Computed values

Within r2SCAN, Y3Mg3IrPtCu [P-6, No. 174] is found to have an Y 4d partial density of states at the Fermi level per eV per Y atom of 1.27, an Ir 5d partial density of states at the Fermi level per eV per Ir atom of 0.36, a Pt 5d partial density of states at the Fermi level per eV per Pt atom of 0.17 and a Cu 3d partial density of states at the Fermi level per eV per Cu atom of 0.092.

Within r2SCAN, Zr4ON3 [Cmmm, No. 65] is found to have a Zr 4d partial density of states at the Fermi level per eV per Zr atom of 0.57, an O 2p partial density of states at the Fermi level per eV per O atom of 0.068 and a N 2p partial density of states at the Fermi level per eV per N atom of 0.091.

Within r2SCAN, Sc4GeSiN2 [P-6m2, No. 187] is found to have a Sc 3d partial density of states at the Fermi level per eV per Sc atom of 0.41, a Ge 4s partial density of states at the Fermi level per eV per Ge atom of 0.011, a Ge 4p partial density of states at the Fermi level per eV per Ge atom of 0.17, a Si 3p partial density of states at the Fermi level per eV per Si atom of 0.17 and a N 2p partial density of states at the Fermi level per eV per N atom of 0.015.

Y2HfP3 [I4/mmm] was studied in r2SCAN, where its Y 4d partial density of states at the Fermi level per eV per Y atom equals 0.27, its Hf 5d partial density of states at the Fermi level per eV per Hf atom equals 0.52 and its P 3p partial density of states at the Fermi level per eV per P atom equals 0.089.

Ag3TeS3 [P21/m, No. 11] was studied in r2SCAN, where its Ag 4d partial density of states at the Fermi level per eV per Ag atom equals 0.089, its Te 5s partial density of states at the Fermi level per eV per Te atom equals 0.009, its Te 5p partial density of states at the Fermi level per eV per Te atom equals 0.65 and its S 3p partial density of states at the Fermi level per eV per S atom equals 0.29.

Ca2CoAuN [P4/mmm] was studied in r2SCAN, where its Ca 3d partial density of states at the Fermi level per eV per Ca atom equals 0.39, its Co 3d partial density of states at the Fermi level per eV per Co atom equals 0.48, its Au 5d partial density of states at the Fermi level per eV per Au atom equals 0.033 and its N 2p partial density of states at the Fermi level per eV per N atom equals 0.089.

Hf2CoSi2 [C2/m] was studied in r2SCAN, where its Hf 5d partial density of states at the Fermi level per eV per Hf atom equals 0.44, its Co 3d partial density of states at the Fermi level per eV per Co atom equals 0.49 and its Si 3p partial density of states at the Fermi level per eV per Si atom equals 0.097.

Au3Sn2 [Fdd2, No. 43] was studied in r2SCAN, where its Au 5d partial density of states at the Fermi level per eV per Au atom equals 0.065, its Sn 5s partial density of states at the Fermi level per eV per Sn atom equals 0.065 and its Sn 5p partial density of states at the Fermi level per eV per Sn atom equals 0.32.

Ca2Pd2Ga [Immm, No. 71] was studied in r2SCAN, where its Ca 3d partial density of states at the Fermi level per eV per Ca atom equals 0.27, its Pd 4d partial density of states at the Fermi level per eV per Pd atom equals 0.16, its Ga 4s partial density of states at the Fermi level per eV per Ga atom equals 0.040 and its Ga 4p partial density of states at the Fermi level per eV per Ga atom equals 0.85.

La2Ni5Ga4 [Fmmm] was studied in r2SCAN, where its La 5d partial density of states at the Fermi level per eV per La atom equals 0.87, its La 4f partial density of states at the Fermi level per eV per La atom equals 0.083, its Ni 3d partial density of states at the Fermi level per eV per Ni atom equals 0.55, its Ga 4s partial density of states at the Fermi level per eV per Ga atom equals 0.040 and its Ga 4p partial density of states at the Fermi level per eV per Ga atom equals 0.41.

Within r2SCAN, Nb5VSn2 [P-4m2, No. 115] is found to have a Nb 4d partial density of states at the Fermi level per eV per Nb atom of 1.11, a V 3d partial density of states at the Fermi level per eV per V atom of 1.16, a Sn 5s partial density of states at the Fermi level per eV per Sn atom of 0.022 and a Sn 5p partial density of states at the Fermi level per eV per Sn atom of 0.20.

RuRh9Pt2 [P4/mmm, No. 123] was studied in r2SCAN, where its Ru 4d partial density of states at the Fermi level per eV per Ru atom equals 1.22, its Rh 4d partial density of states at the Fermi level per eV per Rh atom equals 1.24 and its Pt 5d partial density of states at the Fermi level per eV per Pt atom equals 0.98.

Sc2TiTaN4 [P2/m] was studied in r2SCAN, where its Sc 3d partial density of states at the Fermi level per eV per Sc atom equals 0.26, its Ti 3d partial density of states at the Fermi level per eV per Ti atom equals 1.09, its Ta 5d partial density of states at the Fermi level per eV per Ta atom equals 0.68 and its N 2p partial density of states at the Fermi level per eV per N atom equals 0.10.

Rh2SiAs [Pmc21] was studied in r2SCAN, where its Rh 4d partial density of states at the Fermi level per eV per Rh atom equals 0.16, its Si 3p partial density of states at the Fermi level per eV per Si atom equals 0.10, its As 4s partial density of states at the Fermi level per eV per As atom equals 0.024 and its As 4p partial density of states at the Fermi level per eV per As atom equals 0.12.

RuCuZnGa [Pmmm] was studied in r2SCAN, where its Ru 4d partial density of states at the Fermi level per eV per Ru atom equals 0.72, its Cu 3d partial density of states at the Fermi level per eV per Cu atom equals 0.11, its Zn 3d partial density of states at the Fermi level per eV per Zn atom equals 0.013, its Ga 4s partial density of states at the Fermi level per eV per Ga atom equals 0.027 and its Ga 4p partial density of states at the Fermi level per eV per Ga atom equals 0.29.

Mg2Pd2In [Fdd2] was studied in r2SCAN, where its Pd 4d partial density of states at the Fermi level per eV per Pd atom equals 0.24, its In 5s partial density of states at the Fermi level per eV per In atom equals 0.072 and its In 5p partial density of states at the Fermi level per eV per In atom equals 0.71.

YRh5 [P6/mmm, No. 191] was studied in r2SCAN, where its Y 4d partial density of states at the Fermi level per eV per Y atom equals 0.32 and its Rh 4d partial density of states at the Fermi level per eV per Rh atom equals 1.22.

Within r2SCAN, CaTa2Rh3 [P4/mmm, No. 123] is found to have a Ca 3d partial density of states at the Fermi level per eV per Ca atom of 0.31, a Ta 5d partial density of states at the Fermi level per eV per Ta atom of 1.22 and a Rh 4d partial density of states at the Fermi level per eV per Rh atom of 0.64.

CaAu5Ga2 [Immm, No. 71] was studied in r2SCAN, where its Ca 3d partial density of states at the Fermi level per eV per Ca atom equals 0.35, its Au 5d partial density of states at the Fermi level per eV per Au atom equals 0.092, its Ga 4s partial density of states at the Fermi level per eV per Ga atom equals 0.10 and its Ga 4p partial density of states at the Fermi level per eV per Ga atom equals 0.48.

AgBi2F11 [Ibam] was studied in r2SCAN, where its Ag 4d partial density of states at the Fermi level per eV per Ag atom equals 1.23, its Bi 6s partial density of states at the Fermi level per eV per Bi atom equals 0.028, its Bi 6p partial density of states at the Fermi level per eV per Bi atom equals 0.004 and its F 2p partial density of states at the Fermi level per eV per F atom equals 0.041.

HfPd7P2 [I4/mmm, No. 139] was studied in r2SCAN, where its Hf 5d partial density of states at the Fermi level per eV per Hf atom equals 0.19, its Pd 4d partial density of states at the Fermi level per eV per Pd atom equals 0.26 and its P 3p partial density of states at the Fermi level per eV per P atom equals 0.51.

TiCrB4 [P6/mmm] was studied in r2SCAN, where its Ti 3d partial density of states at the Fermi level per eV per Ti atom equals 0.40, its Cr 3d partial density of states at the Fermi level per eV per Cr atom equals 0.94 and its B 2p partial density of states at the Fermi level per eV per B atom equals 0.086.

V2WOs [Fm-3m, No. 225] was studied in r2SCAN, where its V 3d partial density of states at the Fermi level per eV per V atom equals 0.34, its W 5d partial density of states at the Fermi level per eV per W atom equals 0.51 and its Os 5d partial density of states at the Fermi level per eV per Os atom equals 0.34.

Within r2SCAN, Zr3Mn3Ge2Si [P-62m] is found to have a Zr 4d partial density of states at the Fermi level per eV per Zr atom of 0.56, a Mn 3d partial density of states at the Fermi level per eV per Mn atom of 0.38, a Ge 4s partial density of states at the Fermi level per eV per Ge atom of 0.005, a Ge 4p partial density of states at the Fermi level per eV per Ge atom of 0.12 and a Si 3p partial density of states at the Fermi level per eV per Si atom of 0.39.